{"formula": "InYO2", "sg": "R-3m", "xc": "r2SCAN", "electronic density of states near the Fermi level (within about 0.2 eV) [states/eV per atom]": 0.203, "avg. Fermi velocity vF [10⁵ m/s]": 5.143}
{"formula": "LaNi4Si", "sg": "Cmmm", "xc": "PBEsol", "electronic density of states near the Fermi level (within about 0.2 eV) [states/eV per atom]": 0.619, "isotropically averaged Drude plasma energy [eV]": 3.964, "(ρλ)_avg over directions [10⁻¹⁶ Ω m²]": 11.37}
{"formula": "NbRu7", "sg": "Cmm2", "xc": "HSE06", "electronic density of states near the Fermi level (within about 0.2 eV) [states/eV per atom]": 0.646}
{"formula": "SrPtP", "sg": "P-6m2", "xc": "PBEsol", "electronic density of states near the Fermi level (within about 0.2 eV) [states/eV per atom]": 0.457, "avg. Fermi velocity vF [10⁵ m/s]": 6.030, "isotropically averaged Drude plasma energy [eV]": 5.027, "unscreened plasma energy in the basal plane [eV]": 6.046, "c-axis unscreened plasma energy [eV]": 1.645, "(ρλ)_avg over directions [10⁻¹⁶ Ω m²]": 14.99}
{"formula": "YAu2Mg2", "sg": "I4/mmm", "xc": "HSE06", "electronic density of states near the Fermi level (within about 0.2 eV) [states/eV per atom]": 0.419}
{"formula": "OsOCl2", "sg": "Immm", "xc": "vdW-DF-cx", "electronic density of states near the Fermi level (within about 0.2 eV) [states/eV per atom]": 0.223, "avg. Fermi velocity vF [10⁵ m/s]": 8.008}
{"formula": "CGe2Si2", "sg": "R3m", "xc": "LDA", "electronic density of states near the Fermi level (within about 0.2 eV) [states/eV per atom]": 0.140}
{"formula": "YCo3B2", "sg": "P6/mmm", "case": "at 10 gigapascals", "xc": "PBEsol", "electronic density of states near the Fermi level (within about 0.2 eV) [states/eV per atom]": 0.503}
{"formula": "CrB-type VB", "xc": "HSE06", "electronic density of states near the Fermi level (within about 0.2 eV) [states/eV per atom]": 0.223, "avg. Fermi velocity vF [10⁵ m/s]": 4.820}
{"formula": "Ni5PTe2", "sg": "I4/mmm", "xc": "LDA", "remark": "doubtful: it relaxed to a cell whose proportions differ from the given one's by over 8%", "electronic density of states near the Fermi level (within about 0.2 eV) [states/eV per atom]": 0.740}
{"formula": "GeSiC", "sg": "Imm2", "xc": "r2SCAN+rVV10", "electronic density of states near the Fermi level (within about 0.2 eV) [states/eV per atom]": 0.045}
{"formula": "TiZrB2", "sg": "Amm2", "xc": "PBEsol", "electronic density of states near the Fermi level (within about 0.2 eV) [states/eV per atom]": 0.716, "avg. Fermi velocity vF [10⁵ m/s]": 3.117, "isotropically averaged Drude plasma energy [eV]": 4.528, "(ρλ)_avg over directions [10⁻¹⁶ Ω m²]": 9.461}